First-principles data

Crystal	Space group	System	Theory	Remark	Result
Ir0.492Co0.508	Fm-3m	random alloy	r2SCAN	-	heat of formation 0.06 eV per atom
SrPb2O2Br2	C2/m, #12	-	r²SCAN+rVV10	-	energy per unit area required to peel a layer from the bulk 20.0 meV Å⁻²; exfoliation energy 76 meV per atom; monolayer IP 6.49 eV; electron affinity EEA of the free-standing monolayer 3.07 eV
Li5TlO4	P4_2/nmc, #137	lithium vacancy (V_Li), site 4d at 0.25 0.25 0.15	r²SCAN with HSE06 band edges	further charges may be stable	acceptor level (0/-1) above Ev 1.11 eV; acceptor level (0/-1) below Ec 2.19 eV
Sn2As2Te5	P-3m1, #164	arsenic vacancy (V_As)	HSE06	-	acceptor level (0/-1) above Ev 0.00 eV; acceptor level (0/-1) below Ec 0.29 eV; double acceptor level (-1/-2) above Ev 0.00 eV; double acceptor level (-1/-2) below Ec 0.29 eV; triple acceptor level (-2/-3) above Ev 0.00 eV; triple acceptor level (-2/-3) below Ec 0.29 eV
monoclinic ZrO2	P21/c	Ga on Zr's site next to N on O's site	HSE06	-	transition level (+4/+3) above Ev 0.88 eV; transition level (+4/+3) below Ec 4.33 eV; triple donor level (+3/+2) above Ev 1.50 eV; triple donor level (+3/+2) below Ec 3.71 eV; transition level (+2/-2) above Ev 2.40 eV; transition level (+2/-2) below Ec 2.81 eV
(10-11) CaMg2Ni9 surface	R-3m, #166	outermost layer half a layer of Ca, subsurface Ni	r2SCAN	-	μ_loc (topmost Ni atoms) 0.63 μB
(0 1 1) Sc3SiS2 surface	Immm, #71	outermost layer half a layer of Sc, subsurface S, Sc and Si	r2SCAN	-	scalar surface stress ½ Tr f (positive if tensile) -0.3 N/m
(0001) SrZn5 surface	P6/mmm, #191	outermost layer 3 Zn, subsurface SrZn2	r2SCAN	-	electron work function 4.57 eV
Ce3Ga4Cl	I4/mcm	(101) surface, ending in Ga over CeGa and, on the other side, ending in Cl over Ga	r2SCAN	-	mean E_surf 1.08 J m-2; isotropic part of the mean tensile surface stress 0.9 N/m
Cu2ZnIn2S5	Cm, #8	hydrogen at an interstitial site (H_i), in the growth that favours it most	r²SCAN with HSE06 band edges	-	defect formation energy E^f for a mid-gap Fermi level 1.35 eV
(1 0 1) ZrAg2 surface	I4/mmm, #139	outermost layer half a layer of Zr, subsurface Ag	r2SCAN	-	μ_loc (topmost Zr atoms) 0.77 μB
CaPdP2O7	Imma	La on Ca's site, in the growth that favours it most	r²SCAN with HSE06 band edges	further charges may be stable	defect formation energy E^f for a mid-gap Fermi level 0.98 eV